Crystal, Case, Functional, Remark, "Monolayer thickness (from the uncoated surface's top atom to the molecules', not counting H) [Å]"
"unpassivated θ-TaN(0001), Ta-terminated", "ordered monolayer of the thiol C6H6S (R-SH → RS* + ½ H2, R = phenyl), areal density 3.84 nm⁻², 2-molecule supercell", rev-vdW-DF2, "this kind of calculation missed its lab check; a ring has leant over, and binds through its carbons", 4.3